Simulation summary

Formula	Theory	Remark	Result
Cl adatom (single, isolated) on monolayer h-BN	transition-state theory on rev-vdW-DF2 with r2SCAN+rVV10's prefactor	the same calculation in r2SCAN+rVV10 missed its lab check on barriers	single-path hopping rate in the most favorable direction at 25 °C 1.1e+09 s⁻¹; single-path hopping rate in the most favorable direction at 100 °C 5.3e+09 s⁻¹; single-path hopping rate in the most favorable direction at 250 °C 3.3e+10 s⁻¹; single-path hopping rate in the most favorable direction at 400 °C 9e+10 s⁻¹
a single Cr adatom on Rh(111)	transition-state theory on RPBE with PBEsol's prefactor	the same calculation in r2SCAN+rVV10 missed its lab check on barriers; functionals disagree on its spin; only a scale, as the barrier is under 3 kT	single-path hopping rate in the most favorable direction at 250 °C 2.2e+11 s⁻¹; single-path hopping rate in the most favorable direction at 400 °C 3.8e+11 s⁻¹
atomic Pb on a single SnS2 sheet (1T polytype, isolated adatom)	transition-state theory on r2SCAN+rVV10	this method missed its lab check on barriers; may depend on the cell and k-mesh	single-path hopping rate in the most favorable direction at 25 °C 6.5e+07 s⁻¹; single-path hopping rate in the most favorable direction at 100 °C 5.5e+08 s⁻¹; single-path hopping rate in the most favorable direction at 250 °C 6.3e+09 s⁻¹; single-path hopping rate in the most favorable direction at 400 °C 2.4e+10 s⁻¹
a single Mo adatom on two layers of pseudomorphic Ag on Pt(111)	transition-state theory on PBEsol	not checked against measurements; the added element's arrangement is assumed; only a scale, as the barrier is under 3 kT	single-path hopping rate in the most favorable direction at 25 °C 6.1e+11 s⁻¹; single-path hopping rate in the most favorable direction at 100 °C 7.2e+11 s⁻¹; single-path hopping rate in the most favorable direction at 250 °C 8.6e+11 s⁻¹; single-path hopping rate in the most favorable direction at 400 °C 9.6e+11 s⁻¹
single Cu adatom on the Ta_0.75Bi_0.25 top layer of Ta(110)	transition-state theory on PBEsol with r2SCAN+rVV10's prefactor	not checked against measurements; the adatom is metastable, as it's lower once it enters or rearranges the surface; probably depends on the cell's size; the added element's arrangement is assumed	single-path hopping rate in the most favorable direction at 25 °C 0.036 s⁻¹; single-path hopping rate in the most favorable direction at 100 °C 23 s⁻¹; single-path hopping rate in the most favorable direction at 250 °C 36000 s⁻¹; single-path hopping rate in the most favorable direction at 400 °C 2.2e+06 s⁻¹
Bi_1 on clean GaN(10-10)	transition-state theory on rev-vdW-DF2 with r2SCAN+rVV10's prefactor	the same calculation in r2SCAN+rVV10 missed its lab check on barriers	single-path hopping rate in the most favorable direction at 25 °C 4.2 s⁻¹; single-path hopping rate in the most favorable direction at 100 °C 920 s⁻¹; single-path hopping rate in the most favorable direction at 250 °C 420000 s⁻¹; single-path hopping rate in the most favorable direction at 400 °C 1.3e+07 s⁻¹
single N adatom on bare W-terminated WC(0001)	transition-state theory on r2SCAN+rVV10	this method missed its lab check on barriers	single-path hopping rate in the most favorable direction at 25 °C 0.00012 s⁻¹; single-path hopping rate in the most favorable direction at 100 °C 0.31 s⁻¹; single-path hopping rate in the most favorable direction at 250 °C 2400 s⁻¹; single-path hopping rate in the most favorable direction at 400 °C 350000 s⁻¹
isolated vanadium atom adsorbed on the graphene basal plane	transition-state theory on PBEsol with r2SCAN+rVV10's prefactor	the same calculation in r2SCAN+rVV10 missed its lab check on barriers; a closer site of lower spin may have been missed	single-path hopping rate in the most favorable direction at 25 °C 1e+06 s⁻¹; single-path hopping rate in the most favorable direction at 100 °C 1.8e+07 s⁻¹; single-path hopping rate in the most favorable direction at 250 °C 4.8e+08 s⁻¹; single-path hopping rate in the most favorable direction at 400 °C 2.9e+09 s⁻¹
atomic Au on a single HfS2 sheet (1T polytype, isolated adatom)	transition-state theory on HSE06//r2SCAN+rVV10 with r2SCAN+rVV10's prefactor	the same calculation in r2SCAN+rVV10 missed its lab check on barriers; the program warned about an electronic state; may depend on the cell and k-mesh; only a scale, as the barrier is under 3 kT	single-path hopping rate in the most favorable direction at 25 °C 8.9e+11 s⁻¹; single-path hopping rate in the most favorable direction at 100 °C 1.2e+12 s⁻¹; single-path hopping rate in the most favorable direction at 250 °C 1.6e+12 s⁻¹; single-path hopping rate in the most favorable direction at 400 °C 1.9e+12 s⁻¹
Ir_1 on Pd(111)	transition-state theory on PBEsol	the same calculation in r2SCAN+rVV10 missed its lab check on barriers	single-path hopping rate in the most favorable direction at 25 °C 2.9e+10 s⁻¹; single-path hopping rate in the most favorable direction at 100 °C 7e+10 s⁻¹
a single Ir adatom on Au(111) under 1.5% of biaxial compression	transition-state theory on PBEsol with r2SCAN+rVV10's prefactor	not checked against measurements; functionals disagree on its spin; only a scale, as the barrier is under 3 kT	single-path hopping rate in the most favorable direction at 400 °C 1.9e+11 s⁻¹
a single Au adatom on Ag(110)	transition-state theory on PBEsol with r2SCAN+rVV10's prefactor	the same calculation in r2SCAN+rVV10 missed its lab check on barriers	single-path hopping rate in the most favorable direction at 25 °C 160000 s⁻¹; single-path hopping rate in the most favorable direction at 100 °C 4e+06 s⁻¹; single-path hopping rate in the most favorable direction at 250 °C 1.6e+08 s⁻¹; single-path hopping rate in the most favorable direction at 400 °C 1.2e+09 s⁻¹
Pd_1 on Al(100)	transition-state theory on r2SCAN+rVV10	this method missed its lab check on barriers; the adatom is partly embedded, or the surface buckles under it	single-path hopping rate in the most favorable direction at 25 °C 1.4e-10 s⁻¹; single-path hopping rate in the most favorable direction at 100 °C 4.8e-06 s⁻¹; single-path hopping rate in the most favorable direction at 250 °C 0.71 s⁻¹; single-path hopping rate in the most favorable direction at 400 °C 530 s⁻¹
single adsorbed silver atom on (111)-oriented copper strained 3% in biaxial tension	transition-state theory on r2SCAN+rVV10	not checked against measurements; only a scale, as the barrier is under 3 kT	single-path hopping rate in the most favorable direction at 25 °C 1.8e+11 s⁻¹; single-path hopping rate in the most favorable direction at 100 °C 2.7e+11 s⁻¹; single-path hopping rate in the most favorable direction at 250 °C 4.2e+11 s⁻¹; single-path hopping rate in the most favorable direction at 400 °C 5.5e+11 s⁻¹
Bi_1 on Zn(0001)	transition-state theory on r2SCAN+rVV10	this method missed its lab check on barriers	single-path hopping rate in the most favorable direction at 25 °C 2.4e+10 s⁻¹; single-path hopping rate in the most favorable direction at 100 °C 5.5e+10 s⁻¹
S_1 on Ir(111)	transition-state theory on r2SCAN+rVV10	this method missed its lab check on barriers	single-path hopping rate in the most favorable direction at 25 °C 7.2 s⁻¹; single-path hopping rate in the most favorable direction at 100 °C 1800 s⁻¹; single-path hopping rate in the most favorable direction at 250 °C 1e+06 s⁻¹; single-path hopping rate in the most favorable direction at 400 °C 3.4e+07 s⁻¹
isolated Na adatom on clean β-Mo2N(001)	transition-state theory on RPBE with rev-vdW-DF2's prefactor	the same calculation in r2SCAN+rVV10 missed its lab check on barriers	single-path hopping rate in the most favorable direction at 25 °C 1.6e+10 s⁻¹; single-path hopping rate in the most favorable direction at 100 °C 4.2e+10 s⁻¹
Ag_1 on clean ZrN(100)	transition-state theory on rev-vdW-DF2 with r2SCAN+rVV10's prefactor	the same calculation in r2SCAN+rVV10 missed its lab check on barriers; the program warned about an electronic state; only a scale, as the barrier is under 3 kT	single-path hopping rate in the most favorable direction at 25 °C 7.8e+10 s⁻¹; single-path hopping rate in the most favorable direction at 100 °C 1.4e+11 s⁻¹; single-path hopping rate in the most favorable direction at 250 °C 2.8e+11 s⁻¹; single-path hopping rate in the most favorable direction at 400 °C 4.1e+11 s⁻¹
Pt₁ on 3% biaxially strained (tensile) monolayer WS2	transition-state theory on r2SCAN+rVV10	this method missed its lab check on barriers	single-path hopping rate in the most favorable direction at 25 °C 4.5 s⁻¹; single-path hopping rate in the most favorable direction at 100 °C 1200 s⁻¹; single-path hopping rate in the most favorable direction at 250 °C 700000 s⁻¹; single-path hopping rate in the most favorable direction at 400 °C 2.4e+07 s⁻¹
single adsorbed titanium atom on (110)-oriented tungsten strained 3% in biaxial tension	transition-state theory on r2SCAN+rVV10	not checked against measurements	single-path hopping rate in the most favorable direction at 25 °C 3900 s⁻¹; single-path hopping rate in the most favorable direction at 100 °C 240000 s⁻¹; single-path hopping rate in the most favorable direction at 250 °C 2.6e+07 s⁻¹; single-path hopping rate in the most favorable direction at 400 °C 3.5e+08 s⁻¹
one Al adatom on the Mo(110) surface biaxially compressed by 1.5%	transition-state theory on PBEsol with r2SCAN+rVV10's prefactor	not checked against measurements	single-path hopping rate in the most favorable direction at 25 °C 75000 s⁻¹; single-path hopping rate in the most favorable direction at 100 °C 2.7e+06 s⁻¹; single-path hopping rate in the most favorable direction at 250 °C 1.6e+08 s⁻¹; single-path hopping rate in the most favorable direction at 400 °C 1.6e+09 s⁻¹
P_1 on Ru(0001)	transition-state theory on r2SCAN+rVV10	this method missed its lab check on barriers	single-path hopping rate in the most favorable direction at 25 °C 31000 s⁻¹; single-path hopping rate in the most favorable direction at 100 °C 1.4e+06 s⁻¹; single-path hopping rate in the most favorable direction at 250 °C 1.2e+08 s⁻¹; single-path hopping rate in the most favorable direction at 400 °C 1.3e+09 s⁻¹
atomic F on a single PtSe2 sheet (1T polytype, isolated adatom)	transition-state theory on r2SCAN+rVV10	this method missed its lab check on barriers; may depend on the cell and k-mesh	single-path hopping rate in the most favorable direction at 25 °C 2.8e+06 s⁻¹; single-path hopping rate in the most favorable direction at 100 °C 5.2e+07 s⁻¹; single-path hopping rate in the most favorable direction at 250 °C 1.5e+09 s⁻¹; single-path hopping rate in the most favorable direction at 400 °C 9.5e+09 s⁻¹
individual In adatom on the (2×1) reconstruction of Si(100) with all dimer atoms singly Cl-terminated	transition-state theory on PBEsol with r2SCAN+rVV10's prefactor	the same calculation in r2SCAN+rVV10 missed its lab check on barriers	single-path hopping rate in the most favorable direction at 25 °C 27000 s⁻¹; single-path hopping rate in the most favorable direction at 100 °C 880000 s⁻¹; single-path hopping rate in the most favorable direction at 250 °C 4.6e+07 s⁻¹; single-path hopping rate in the most favorable direction at 400 °C 4.1e+08 s⁻¹
a single Ge adatom on bare MgO(100)	transition-state theory on rev-vdW-DF2 with r2SCAN+rVV10's prefactor	the same calculation in r2SCAN+rVV10 missed its lab check on barriers; assumes that the spin changes freely along the path	single-path hopping rate in the most favorable direction at 25 °C 78 s⁻¹; single-path hopping rate in the most favorable direction at 100 °C 8400 s⁻¹; single-path hopping rate in the most favorable direction at 250 °C 1.7e+06 s⁻¹; single-path hopping rate in the most favorable direction at 400 °C 3.3e+07 s⁻¹
Ge_1 on Zr(0001)	transition-state theory on RPBE with PBEsol's prefactor	the same calculation in r2SCAN+rVV10 missed its lab check on barriers; the program warned about an electronic state; the slab's magnetism may be an artefact; only a scale, as the barrier is under 3 kT	single-path hopping rate in the most favorable direction at 250 °C 3.9e+11 s⁻¹; single-path hopping rate in the most favorable direction at 400 °C 6.4e+11 s⁻¹
Ag_1 on Nb(110)	transition-state theory on PBEsol with r2SCAN+rVV10's prefactor	the same calculation in r2SCAN+rVV10 missed its lab check on barriers	single-path hopping rate in the most favorable direction at 25 °C 5.8e+07 s⁻¹; single-path hopping rate in the most favorable direction at 100 °C 4.1e+08 s⁻¹; single-path hopping rate in the most favorable direction at 250 °C 3.8e+09 s⁻¹; single-path hopping rate in the most favorable direction at 400 °C 1.3e+10 s⁻¹
single In adatom on bare Ti-terminated TiN(111)	transition-state theory on r2SCAN+rVV10 with rev-vdW-DF2's prefactor	this method missed its lab check on barriers; the program warned about an electronic state; the slab's magnetism may be an artefact	single-path hopping rate in the most favorable direction at 25 °C 7.8e+10 s⁻¹
Ag_1 on clean TaC(100)	transition-state theory on r2SCAN+rVV10	this method missed its lab check on barriers; only a scale, as the barrier is under 3 kT	single-path hopping rate in the most favorable direction at 25 °C 4.3e+10 s⁻¹; single-path hopping rate in the most favorable direction at 100 °C 7.4e+10 s⁻¹; single-path hopping rate in the most favorable direction at 250 °C 1.4e+11 s⁻¹; single-path hopping rate in the most favorable direction at 400 °C 1.9e+11 s⁻¹
Hf_1 on Ti(0001)	transition-state theory on RPBE with PBEsol's prefactor	the same calculation in r2SCAN+rVV10 missed its lab check on barriers; only a scale, as the barrier is under 3 kT	single-path hopping rate in the most favorable direction at 25 °C 4e+11 s⁻¹; single-path hopping rate in the most favorable direction at 100 °C 5e+11 s⁻¹; single-path hopping rate in the most favorable direction at 250 °C 6.4e+11 s⁻¹; single-path hopping rate in the most favorable direction at 400 °C 7.4e+11 s⁻¹
single adsorbed aluminum atom on (111)-oriented nickel strained 1.5% in biaxial tension	transition-state theory on RPBE	not checked against measurements	single-path hopping rate in the most favorable direction at 25 °C 1.4e+11 s⁻¹